Relaxed structures from a DFT study of these cases:
- Se on Si's site with added H near the interface of SiO2 on Si(001)
- Se on Si's site near the interface of SiO2 on Si(001)

They can include metastable forms and reference structures, such as a clean host or a free molecule. Learned potentials proposed many of the starting structures, and made any amorphous part.

A periodic cell (H7O86SeSi165, net moment 1 μB), relaxed in r2SCAN:
259
Lattice="12.1738 0 0 0 12.1738 0 -0.3008 0.1299 29.8115" pbc="T T T"
O 0.977 8.334 -0.002
O 5.978 6.078 0.099
Si 9.37 11.257 0.105
O 3.819 1.396 0.207
Si 2.473 8.954 0.403
Si 2.269 0.93 0.532
O 10.428 10.095 0.47
Si 4.491 5.558 0.639
Si 11.739 7.685 0.628
Si 7.125 10.574 0.621
Si 5.297 1.929 0.694
Si 11.916 3.917 0.721
Si 7.467 6.625 0.665
Si 9.569 3.29 0.886
O 9.89 0.309 1.011
Si 2.332 10.989 1.675
Si 3.527 7.347 1.824
Si 6.122 0.087 1.918
Si 1.124 2.443 1.938
Si 7.212 8.598 1.925
Si 10.917 9.441 1.916
Si 8.423 4.975 2.025
Si 12.113 5.875 1.976
Si 4.831 3.743 2.068
Si 9.671 1.403 2.213
Si 4.181 11.569 3.141
Si 5.335 8.02 3.236
Si 0.523 10.427 3.157
Si 2.925 3.15 3.307
Si 1.772 6.649 3.255
Si 9.048 9.106 3.322
Si 7.811 0.7 3.427
Si 11.592 1.793 3.439
Si 6.654 4.296 3.403
Si 10.256 5.566 3.376
Si 1.131 8.559 4.535
Si 3.549 1.231 4.554
Si 6.001 6.189 4.636
Si 4.758 9.814 4.624
Si 10.887 3.689 4.681
Si 2.372 4.926 4.716
Si 9.659 7.355 4.749
Si 8.448 10.974 4.663
Si -0.042 12.12 4.715
Si 7.213 2.495 4.779
Si 1.783 0.621 6.011
Si 5.336 1.852 6.005
Si 0.527 4.316 6.038
Si 4.208 5.54 6.032
Si 7.809 6.749 6.05
Si 11.527 7.983 6.011
Si 2.934 9.168 5.966
Si 6.601 10.382 6.005
Si 10.267 11.571 6.041
Si 9.077 3.084 6.064
Si 5.99 0.043 7.36
Si 9.675 1.246 7.392
Si 1.145 2.467 7.362
Si 4.783 3.689 7.374
Si 8.443 4.913 7.396
Si -0.068 6.146 7.381
Si 3.571 7.365 7.37
Si 7.207 8.57 7.402
Si 10.881 9.767 7.409
Si 2.361 10.979 7.373
Si 7.822 0.658 8.719
Si 11.499 1.873 8.743
Si 2.958 3.09 8.732
Si 6.618 4.281 8.736
Si 10.279 5.532 8.74
Si 1.755 6.738 8.738
Si 0.529 10.41 8.748
Si 4.178 11.6 8.727
Si 5.388 7.952 8.761
Si 9.045 9.158 8.765
Si -0.078 0.065 10.112
Si 3.56 1.261 10.086
Si 7.238 2.476 10.103
Si 10.893 3.71 10.112
Si 2.372 4.911 10.104
Si 6 6.099 10.11
Si 9.636 7.308 10.126
Si 1.125 8.563 10.078
Si 4.792 9.795 10.093
Si 8.427 11.015 10.081
Si 5.394 1.864 11.432
Si 11.475 7.964 11.446
Si 2.948 9.184 11.409
Si 6.61 10.415 11.449
Si 10.242 11.647 11.438
Si 1.743 0.668 11.477
Si 9.058 3.113 11.474
Si 0.58 4.274 11.481
Si 4.188 5.482 11.49
Si 7.814 6.689 11.5
Si 3.727 7.423 12.696
Si 5.996 0.071 12.809
Si 9.67 1.302 12.828
Si 12.021 6.087 12.766
Si 7.197 8.566 12.766
Si 10.807 9.794 12.754
Si 2.336 10.979 12.777
Si 1.168 2.472 12.906
Si 4.796 3.638 12.852
Si 8.41 4.871 12.919
Si 8.982 9.221 14.118
Si 0.465 10.358 14.061
Si 4.161 11.575 14.119
Si 7.813 0.764 14.162
Si 11.482 1.885 14.235
Si 10.304 5.517 14.219
Si 5.414 8.024 14.177
Si 3.039 2.984 14.285
Si 6.546 4.241 14.297
Se 1.662 6.703 14.292
Si 9.664 7.415 15.447
Si 8.354 11.085 15.442
Si 5.926 6.184 15.493
Si 4.772 9.819 15.537
Si -0.098 12.14 15.467
Si 3.582 1.077 15.649
Si 10.881 3.704 15.639
Si 0.934 8.679 15.623
Si 2.501 4.779 15.696
Si 7.122 2.4 15.755
H 3.374 7.595 16.225
Si 7.886 6.592 16.66
Si 10.248 11.447 16.746
Si 2.906 9.094 16.778
Si 6.429 10.933 16.784
Si 1.816 12.143 16.832
Si 8.852 3.558 16.899
Si 0.622 4.261 16.948
Si 11.15 8.477 16.926
Si 5.532 1.051 17.015
Si 4.228 5.724 17.028
O 8.268 5.073 17.14
O 2.336 10.66 17.209
O 10.618 9.958 17.336
O 0.4 5.713 17.649
H 4.711 4.432 17.657
H 10.007 0.193 17.89
O 7.802 7.622 17.92
O 0.967 3.206 18.144
O 6.86 10.153 18.179
O 1.35 0.622 18.257
O 3.058 8.516 18.35
O 9.209 3.104 18.433
O 11.336 7.817 18.403
Si 4.109 7.348 18.763
Si 7.01 8.68 18.844
Si 11.701 6.323 18.864
Si 1.582 2.007 19.041
O 10.348 5.466 19.007
O 5.535 8.076 19.074
Si 4.602 1.357 19.216
O 3.185 2.194 19.238
Si 9.659 4.137 19.61
O 4.333 12.029 19.814
O 5.61 2.151 20.211
O 0.413 6.316 20.194
O 3.695 6.714 20.225
O 7.86 8.823 20.209
O 0.783 1.931 20.448
O 10.774 3.402 20.481
O 8.396 4.613 20.467
H 2.144 10.988 20.591
O 6.062 5.707 20.826
O 10.585 0.868 21.146
O 7.997 1.478 21.076
H 2.407 7.974 21.132
O 8.712 11.152 21.123
Si 3.471 11.379 21.054
Si 11.54 2.184 21.183
Si 4.711 6.348 21.447
Si 6.547 2.029 21.524
Si 8.135 9.701 21.538
Si 7.263 4.914 21.553
Si 9.101 0.444 21.651
Si 0.546 6.926 21.681
O 4.228 10.093 21.685
O 1.7 8.046 21.784
O 11.317 7.609 22.081
O 3.349 0.34 22.211
O 6.725 3.508 22.157
O 5.09 7.693 22.249
O 6.74 9.817 22.334
O 4.021 5.234 22.386
O 9.22 9.046 22.52
O 5.866 1.057 22.638
O 0.817 5.655 22.648
Si 5.251 9.26 22.605
O 11.782 2.654 22.713
O 7.776 5.839 22.782
Si 4.342 1.117 23.215
O 3.907 2.668 23.2
O 9.982 4.589 23.2
Si 10.399 8.232 23.236
O 9.015 0.53 23.267
Si 3.887 4.21 23.628
Si 11.003 3.514 23.845
Si 8.96 5.655 23.87
O 9.727 7.049 24.127
Si 1.089 5.291 24.191
O 11.303 9.145 24.23
O 4.989 9.439 24.204
O 2.463 4.478 24.334
O 11.293 0.238 24.459
Si 9.843 0.936 24.585
O 4.256 0.428 24.686
O 10.09 2.525 24.735
O -0.089 4.314 24.74
O 5.053 4.487 24.726
O 1.141 6.658 25.036
O 1.699 11.994 24.959
O 4.819 7.045 25.133
O 8.396 5.103 25.271
Si 5.442 8.504 25.451
O 7.07 8.491 25.6
Si 0.222 12.162 25.601
Si 11.188 9.382 25.838
Si 3.09 12.268 25.758
O 9.059 0.454 25.891
Si 4.956 5.621 25.879
O 9.594 9.435 26.094
O -0.239 10.757 26.302
Si 1.12 7.372 26.482
O 2.268 8.513 26.504
O 0.318 1.326 26.556
O 11.869 8.139 26.644
Si 8.079 9.266 26.612
O 2.916 1.391 26.725
Si 7.758 5.073 26.747
O 3.308 10.999 26.731
O 3.683 5.277 26.791
O 6.293 5.753 26.767
O 7.457 10.751 26.811
O 4.826 8.969 26.881
O 7.461 3.55 27.182
Si 8.276 12.097 27.177
Si 3.33 9.473 27.254
Si 1.563 1.93 27.447
O 1.759 3.55 27.611
O 1.377 6.207 27.6
O 7.263 1.031 27.757
Si 2.476 5.011 27.819
O 8.746 5.87 27.761
O 8.177 8.471 28.015
Si 7.285 2.514 28.399
O 9.327 11.736 28.353
Si 8.745 7.153 28.785
O 3.031 9.38 28.845
O 1.275 1.212 28.875
H -0.158 4.287 29.124
O 5.894 2.619 29.238
H 6.036 10.489 29.19
O 8.563 2.791 29.344
O 3.15 5.154 29.289
O 10.274 7.427 29.32

A periodic cell (H7O86SeSi165, charge -1), relaxed in r2SCAN:
259
Lattice="12.1738 0 0 0 12.1738 0 -0.3008 0.1299 29.8115" pbc="T T T"
O 5.982 6.065 0.089
Si 9.369 11.244 0.105
O 3.819 1.387 0.19
Si 2.471 8.945 0.401
Si 2.27 0.92 0.529
O 10.433 10.088 0.468
Si 4.494 5.55 0.636
Si 11.74 7.673 0.626
Si 7.125 10.561 0.622
Si 5.295 1.919 0.689
Si 11.921 3.906 0.722
Si 7.468 6.613 0.666
Si 9.572 3.284 0.882
O 9.888 0.309 0.991
Si 2.33 10.979 1.669
Si 3.529 7.338 1.821
Si 6.121 0.076 1.912
Si 1.131 2.432 1.936
Si 7.211 8.583 1.925
Si 10.92 9.427 1.915
Si 8.426 4.964 2.026
Si 12.117 5.864 1.974
Si 4.832 3.732 2.062
Si 9.673 1.394 2.205
Si 4.18 11.556 3.134
Si 5.335 8.007 3.238
Si 0.525 10.411 3.156
Si 2.931 3.136 3.308
Si 1.776 6.636 3.256
Si 9.05 9.086 3.318
Si 7.815 0.687 3.417
Si 11.597 1.775 3.431
Si 6.655 4.282 3.4
Si 10.262 5.55 3.378
Si 1.135 8.545 4.539
Si 3.557 1.215 4.552
Si 6.003 6.175 4.636
Si 4.756 9.805 4.622
Si 8.447 10.957 4.65
Si 10.898 3.669 4.675
Si 2.378 4.911 4.719
Si -0.039 12.105 4.713
Si 7.219 2.479 4.775
Si 9.664 7.34 4.751
Si 1.792 0.604 6.007
Si 5.345 1.833 6.008
Si 0.533 4.298 6.04
Si 4.215 5.521 6.038
Si 7.812 6.733 6.05
Si 11.533 7.966 6.016
Si 2.939 9.149 5.972
Si 6.599 10.374 5.995
Si 10.265 11.544 6.028
Si 9.089 3.059 6.055
Si 9.675 1.211 7.379
Si 1.155 2.444 7.358
Si 4.792 3.665 7.377
Si 8.463 4.891 7.383
Si -0.061 6.128 7.385
Si 3.579 7.346 7.377
Si 7.204 8.567 7.386
Si 10.885 9.754 7.409
Si 2.367 10.965 7.371
Si 5.996 12.201 7.37
Si 7.833 0.638 8.735
Si 11.499 1.834 8.719
Si 2.965 3.067 8.737
Si 6.648 4.246 8.721
Si 10.284 5.514 8.743
Si 1.764 6.711 8.745
Si 9.037 9.145 8.75
Si 0.538 10.397 8.747
Si 4.183 11.575 8.733
Si 5.404 7.933 8.759
Si -0.064 0.05 10.122
Si 3.564 1.236 10.099
Si 7.254 2.457 10.129
Si 10.902 3.664 10.079
Si 2.385 4.881 10.119
Si 6.059 6.069 10.077
Si 9.639 7.311 10.114
Si 1.128 8.549 10.072
Si 4.789 9.763 10.107
Si 8.439 10.992 10.096
Si 5.395 1.841 11.448
Si 0.549 4.237 11.444
Si 4.261 5.453 11.432
Si 11.469 7.951 11.418
Si 2.946 9.139 11.428
Si 1.753 0.654 11.507
Si 9.089 3.116 11.486
Si 7.84 6.674 11.511
Si 6.614 10.383 11.46
Si 10.26 11.634 11.456
Si -0.093 6.094 12.67
Si 3.693 7.326 12.676
Si 9.697 1.306 12.842
Si 4.823 3.637 12.85
Si 7.183 8.535 12.797
Si 10.816 9.769 12.762
Si 2.319 10.933 12.793
Si 5.993 12.208 12.819
Si 1.201 2.487 12.923
Si 8.503 4.894 12.955
Se 2.027 6.17 13.898
Si 8.988 9.203 14.13
Si 0.445 10.356 14.11
Si 4.155 11.486 14.128
Si 7.818 0.762 14.15
Si 10.427 5.592 14.238
Si 5.369 7.947 14.177
Si 11.505 1.908 14.264
Si 3.102 2.945 14.322
Si 6.604 4.223 14.278
H 0.673 7.432 15.392
Si 8.336 11.078 15.415
Si 6.001 6.151 15.495
Si 9.756 7.481 15.516
Si -0.14 12.139 15.494
Si 3.613 1.041 15.602
Si 4.74 9.727 15.569
Si 10.984 3.76 15.657
Si 7.169 2.397 15.758
Si 0.805 8.82 15.84
Si 2.714 4.596 15.893
Si 7.961 6.598 16.647
Si 1.795 0.117 16.826
Si 6.417 10.91 16.774
Si 10.154 11.529 16.795
Si 8.931 3.57 16.886
Si 2.8 9.373 16.889
Si 5.537 1.04 16.999
Si 0.72 4.358 17.021
O 8.333 5.079 17.141
Si 4.462 5.513 17.141
Si 11.066 8.689 17.134
O 2.405 10.879 17.417
O 0.396 5.857 17.607
O 10.389 10.1 17.595
H 9.878 0.405 17.812
H 5.204 4.481 17.933
O 7.81 7.601 17.933
O 1.259 0.852 18.181
O 3.063 8.401 18.199
O 6.893 10.158 18.173
O 9.262 3.11 18.431
O 0.923 3.439 18.376
O 11.256 7.894 18.549
Si 4.162 7.3 18.688
Si 7.027 8.682 18.828
Si 11.709 6.382 18.868
O 10.397 5.466 19.026
O 5.527 8.115 19.037
Si 1.565 2.14 19.09
Si 4.591 1.376 19.195
O 3.183 2.233 19.258
Si 9.691 4.143 19.61
O 4.315 12.053 19.813
O 5.614 2.157 20.191
O 0.451 6.341 20.184
O 3.714 6.717 20.167
O 7.849 8.821 20.213
O 8.409 4.626 20.446
O 0.8 1.934 20.509
O 10.764 3.402 20.532
H 2.14 10.994 20.594
O 6.075 5.725 20.811
O 7.997 1.477 21.07
H 2.43 7.953 21.128
O 8.712 11.153 21.139
Si 3.465 11.399 21.051
O 10.59 0.863 21.162
Si 11.543 2.184 21.215
Si 4.711 6.358 21.41
Si 6.547 2.037 21.504
Si 7.277 4.923 21.531
Si 8.134 9.698 21.537
Si 9.101 0.449 21.655
Si 0.562 6.93 21.676
O 4.232 10.115 21.677
O 1.746 8.02 21.804
O 6.729 3.518 22.133
O 11.342 7.636 22.071
O 3.336 0.35 22.215
O 5.069 7.704 22.22
O 4.013 5.244 22.348
O 6.741 9.812 22.34
O 9.22 9.036 22.515
O 5.859 1.072 22.624
O 0.791 5.651 22.646
Si 5.245 9.266 22.593
O 11.778 2.637 22.753
O 7.787 5.842 22.767
Si 4.337 1.132 23.206
O 3.902 2.682 23.181
O 9.978 4.574 23.213
Si 10.407 8.234 23.227
O 9.008 0.554 23.271
Si 3.883 4.227 23.598
Si 11.001 3.509 23.871
Si 8.961 5.654 23.863
O 9.745 7.041 24.113
Si 1.081 5.297 24.186
O 11.301 9.15 24.227
O 4.98 9.437 24.193
O 2.462 4.493 24.311
O 11.287 0.236 24.458
Si 9.839 0.939 24.594
O 4.253 0.445 24.679
O 5.051 4.502 24.695
O 10.091 2.525 24.772
O -0.088 4.321 24.755
O 1.139 6.667 25.026
O 1.696 11.994 24.953
O 4.812 7.049 25.125
O 8.386 5.112 25.264
Si 5.437 8.506 25.442
O 7.065 8.49 25.589
Si 0.219 12.162 25.598
Si 11.184 9.382 25.835
Si 3.088 12.272 25.751
O 9.055 0.438 25.891
Si 4.951 5.621 25.863
O 9.589 9.431 26.088
O -0.241 10.757 26.299
Si 1.12 7.376 26.476
O 2.266 8.519 26.493
O 0.316 1.326 26.55
O 11.868 8.139 26.638
Si 8.074 9.259 26.609
O 2.912 1.393 26.718
Si 7.751 5.07 26.742
O 3.311 11.001 26.719
O 3.677 5.265 26.77
O 6.285 5.749 26.754
O 7.449 10.743 26.807
O 4.824 8.971 26.872
O 7.453 3.545 27.17
Si 3.328 9.476 27.249
Si 8.272 12.086 27.179
Si 1.561 1.929 27.447
O 1.756 3.549 27.602
O 1.382 6.207 27.587
O 7.265 1.028 27.752
Si 2.477 5.008 27.811
O 8.739 5.863 27.756
O 8.174 8.459 28.007
O 9.324 11.716 28.348
Si 7.284 2.511 28.395
Si 8.744 7.144 28.787
O 3.027 9.378 28.836
O 1.274 1.206 28.869
H -0.154 4.277 29.123
O 5.891 2.612 29.228
H 6.045 10.474 29.185
O 8.565 2.795 29.332
O 3.158 5.153 29.274
O 10.275 7.419 29.31
O 0.677 8.452 29.798

A periodic cell (H7O86SeSi165, charge -1), relaxed in r2SCAN:
259
Lattice="12.1738 0 0 0 12.1738 0 -0.3008 0.1299 29.8115" pbc="T T T"
O 5.976 6.082 0.095
Si 9.362 11.259 0.117
O 3.811 1.401 0.194
Si 2.462 8.959 0.41
Si 2.263 0.934 0.536
O 10.421 10.098 0.476
Si 4.49 5.564 0.645
Si 11.733 7.686 0.635
Si 7.117 10.579 0.631
Si 5.287 1.934 0.693
Si 11.91 3.919 0.728
Si 7.462 6.627 0.675
Si 9.561 3.297 0.889
O 9.888 0.321 1.004
Si 2.321 10.994 1.677
Si 3.521 7.351 1.826
Si 6.113 0.094 1.921
Si 1.123 2.446 1.942
Si 7.205 8.601 1.931
Si 10.912 9.44 1.924
Si 8.418 4.978 2.035
Si 12.107 5.877 1.983
Si 4.826 3.746 2.069
Si 9.665 1.409 2.215
Si 4.169 11.575 3.139
Si 5.327 8.021 3.24
Si 0.514 10.43 3.162
Si 2.921 3.153 3.311
Si 1.766 6.653 3.261
Si 9.042 9.106 3.329
Si 7.807 0.703 3.428
Si 11.588 1.798 3.441
Si 6.647 4.299 3.408
Si 10.253 5.566 3.388
Si 1.122 8.563 4.543
Si 3.545 1.235 4.559
Si 5.992 6.191 4.643
Si 4.742 9.819 4.622
Si 10.884 3.687 4.69
Si 2.367 4.928 4.723
Si 8.438 10.976 4.667
Si 12.125 12.125 4.718
Si 7.208 2.497 4.784
Si 9.652 7.356 4.759
Si 1.777 0.628 6.013
Si 5.334 1.856 6.013
Si 0.523 4.32 6.049
Si 4.202 5.543 6.041
Si 11.52 7.989 6.022
Si 2.927 9.17 5.975
Si 6.578 10.388 6
Si 10.259 11.575 6.044
Si 9.071 3.082 6.073
Si 7.799 6.747 6.059
Si 5.985 0.047 7.362
Si 9.668 1.243 7.405
Si 1.146 2.469 7.366
Si 4.78 3.69 7.377
Si 8.435 4.905 7.402
Si 12.097 6.151 7.391
Si 3.563 7.366 7.375
Si 7.171 8.576 7.39
Si 10.874 9.776 7.418
Si 2.359 10.988 7.37
Si 7.812 0.655 8.736
Si 11.498 1.879 8.745
Si 2.956 3.096 8.738
Si 6.61 4.278 8.744
Si 10.265 5.538 8.747
Si 1.747 6.741 8.747
Si 9.004 9.178 8.738
Si 4.175 11.604 8.729
Si 5.374 7.945 8.774
Si 0.531 10.43 8.753
Si -0.067 0.084 10.13
Si 3.563 1.27 10.095
Si 7.235 2.472 10.117
Si 10.898 3.718 10.117
Si 2.361 4.908 10.116
Si 5.969 6.087 10.135
Si 9.562 7.333 10.083
Si 1.11 8.577 10.077
Si 4.781 9.794 10.098
Si 8.415 11.011 10.105
Si 11.389 8.021 11.351
Si 2.951 9.177 11.406
Si 10.246 11.663 11.446
Si 1.755 0.709 11.504
Si 5.395 1.851 11.451
Si 9.063 3.121 11.474
Si 0.565 4.308 11.496
Si 4.17 5.47 11.519
Si 7.782 6.683 11.514
Si 6.594 10.388 11.476
Si 11.903 6.171 12.644
Si 3.666 7.395 12.706
Si 9.686 1.322 12.834
Si 7.151 8.531 12.815
Si 10.809 9.809 12.753
Si 2.332 10.98 12.762
Si 6.006 12.226 12.829
Si 1.203 2.527 12.95
Si 4.809 3.619 12.875
Si 8.422 4.869 12.924
Se 1.454 6.881 14.038
Si 8.979 9.22 14.111
Si 0.463 10.42 14.062
Si 4.172 11.482 14.123
Si 7.833 0.758 14.167
Si 11.503 1.927 14.242
Si 10.323 5.541 14.205
Si 5.36 7.912 14.212
Si 6.58 4.207 14.292
Si 3.117 2.924 14.359
Si 9.702 7.44 15.44
Si 8.366 11.072 15.436
H 2.88 5.852 15.535
Si 0.936 8.657 15.512
Si -0.109 12.182 15.473
Si 3.622 0.982 15.646
Si 11.001 3.764 15.637
Si 5.987 6.101 15.551
Si 4.791 9.733 15.565
Si 7.187 2.395 15.769
Si 2.906 4.488 16.094
Si 7.955 6.594 16.66
Si 2.832 9.236 16.761
Si 6.452 10.913 16.791
Si 10.254 11.441 16.753
Si 1.797 12.175 16.85
Si 8.956 3.57 16.889
Si 11.21 8.488 16.897
Si 5.567 1.03 17.018
Si 0.772 4.253 17.015
O 8.375 5.084 17.147
O 10.681 9.965 17.339
O 2.278 10.676 17.33
Si 4.691 5.328 17.356
O 0.536 5.734 17.655
H 9.997 0.163 17.913
O 7.815 7.587 17.956
O 3.08 8.208 18.034
H 5.56 4.434 18.175
O 6.93 10.156 18.187
O 1.342 0.647 18.281
O 0.867 3.218 18.288
O 9.287 3.107 18.433
O 11.405 7.815 18.372
Si 4.209 7.228 18.69
Si 11.798 6.332 18.843
Si 7.031 8.678 18.841
O 10.465 5.446 19.008
O 5.516 8.143 19.024
Si 1.568 2.012 19.098
Si 4.598 1.355 19.201
O 3.182 2.206 19.244
Si 9.727 4.144 19.606
O 4.311 12.03 19.808
O 5.603 2.142 20.21
O 0.481 6.363 20.195
O 3.729 6.743 20.195
O 7.84 8.809 20.235
O 8.447 4.658 20.433
O 0.806 1.887 20.525
O 10.787 3.393 20.537
H 2.14 10.989 20.619
O 6.096 5.743 20.815
O 7.997 1.464 21.067
O 8.721 11.142 21.146
Si 3.471 11.393 21.064
O 10.589 0.856 21.173
Si 11.551 2.167 21.227
H 2.458 7.947 21.167
Si 4.733 6.369 21.43
Si 6.556 2.038 21.51
Si 7.307 4.936 21.52
Si 8.133 9.694 21.554
Si 9.101 0.441 21.663
Si 0.573 6.946 21.69
O 4.235 10.111 21.693
O 1.764 8.027 21.832
O 6.758 3.528 22.11
O 11.353 7.66 22.07
O 3.358 0.36 22.212
O 5.095 7.709 22.245
O 4.035 5.247 22.355
O 6.744 9.83 22.358
O 9.214 9.027 22.533
O 5.875 1.09 22.648
Si 5.253 9.273 22.615
O 0.781 5.661 22.656
O 11.79 2.63 22.76
O 7.809 5.848 22.764
Si 4.348 1.141 23.216
O 3.908 2.69 23.188
O 9.987 4.567 23.217
Si 10.416 8.238 23.236
O 9.005 0.551 23.278
Si 3.891 4.235 23.608
Si 11.011 3.504 23.877
Si 8.976 5.652 23.869
O 9.771 7.033 24.117
Si 1.081 5.303 24.194
O 11.304 9.158 24.237
O 4.979 9.447 24.211
O 2.467 4.507 24.31
O 11.285 0.233 24.463
Si 9.837 0.936 24.6
O 4.252 0.45 24.685
O 5.056 4.508 24.706
O 10.096 2.522 24.774
O -0.081 4.318 24.761
O 1.136 6.672 25.035
O 1.695 11.998 24.958
O 4.808 7.057 25.135
O 8.39 5.119 25.268
Si 5.436 8.512 25.459
O 7.064 8.497 25.6
Si 0.219 12.166 25.604
Si 11.183 9.388 25.846
Si 3.086 12.278 25.757
O 9.053 0.443 25.898
Si 4.951 5.629 25.873
O 9.588 9.436 26.094
O -0.241 10.762 26.31
Si 1.119 7.382 26.486
O 2.265 8.526 26.5
O 0.315 1.333 26.551
O 11.866 8.145 26.646
Si 8.072 9.268 26.619
O 2.91 1.4 26.722
Si 7.753 5.08 26.747
O 3.312 11.007 26.723
O 3.677 5.269 26.777
O 6.288 5.761 26.759
O 7.448 10.752 26.813
O 4.821 8.975 26.888
O 7.451 3.556 27.174
Si 8.267 12.096 27.188
Si 3.325 9.483 27.26
Si 1.558 1.936 27.452
O 1.755 3.556 27.606
O 1.382 6.213 27.594
O 7.258 1.04 27.752
Si 2.477 5.014 27.82
O 8.74 5.875 27.76
O 8.17 8.469 28.016
Si 7.276 2.522 28.399
O 9.318 11.731 28.359
Si 8.74 7.154 28.796
O 3.017 9.391 28.844
O 1.268 1.213 28.872
H -0.166 4.291 29.129
O 5.881 2.623 29.228
H 6.041 10.495 29.191
O 8.553 2.805 29.339
O 3.158 5.161 29.28
O 10.271 7.432 29.316
O 0.669 8.464 29.803
